{"formula": "IrO2", "sg": "P42/mnm", "case": "H trapped at a vacancy of Ir, H next to 1 O", "xc": "r2SCAN", "shortest H-O distance [Å]": 0.98, "distance of H from the nearest ideal O site (an occupied one) [Å]": 0.96, "distance of H from the nearest vacated Ir site [Å]": 1.1}